Q: What does SCAN give for Zr4AlSn [No. 97]?
A: The calculated bandgap is 0.00 eV.

Q: What does DD-RSH-CAM give for ZnSiN2 [I-42d]?
A: The calculated bandgap is 5.37 eV.

Task: estimate the GW (G0W0 from r²SCAN) result for hcp Ar [No. 194] (pressurized to 2 GPa).
Answer: calculated bandgap 13.44 eV
In the lab, Ar (fcc, Fm-3m) at ambient pressure shows a band gap of 14.2 eV.

Q: What does optB88-vdW give for HfNbSi2C4 [No. 156] ((0001) plane strained biaxially by -2.25%)?
A: The calculated bandgap is 0.00 eV.

Q: What does HSE06 hybrid DFT give for ordered AlP0.5Sb0.5 [No. 160] ((0001) plane strained biaxially by +2.4%)?
A: The calculated bandgap is 0.94 eV.

Task: estimate the rev-vdW-DF2 result for KPtO6I [P312] (-0.75% biaxial strain in the (11-20) plane).
Answer: calculated bandgap 2.15 eV

Task: estimate the DFT (PBEsol) result for CsNbCl6 [No. 148] (pressurized to 6 GPa).
Answer: calculated bandgap 1.88 eV

Q: What does mBJ give for MgTe [No. 160]?
A: The calculated bandgap is 3.51 eV.
Measurements on MgTe (phase not stated) find a band gap of 3.5 eV (approximate).

Task: estimate the PBEsol+SOC result for Gd3ScO [No. 221] ((001) plane strained biaxially by -2.4%) (remark: not the ground state).
Answer: calculated bandgap 0.00 eV

Task: estimate the HISS result for IrRhAl4 [No. 12].
Answer: calculated bandgap 0.00 eV

Q: What does DFT-LDA give for TiSn2Se6 [No. 12] ((001) plane strained biaxially by -3%)?
A: The calculated bandgap is 0.00 eV.

Task: estimate the HSE06 hybrid DFT result for RhCu2Sn [No. 12].
Answer: calculated bandgap 0.00 eV

Task: estimate the RS-DDH result for BiGaSeO6 [P312].
Answer: calculated bandgap 3.34 eV

Q: What does DFT-LDA give for NaAg3HfSe4 [No. 215]?
A: The calculated bandgap is 1.03 eV.

Task: estimate the HSE06 hybrid DFT result for AuAsO2 [No. 11] ((001) plane strained biaxially by -0.8%).
Answer: calculated bandgap 2.39 eV

Task: estimate the DFT (PBEsol) result for Sn2Ge3SiN8 [R3m] (+1.5% uniaxial strain along [0001], other dimensions held).
Answer: calculated bandgap 1.31 eV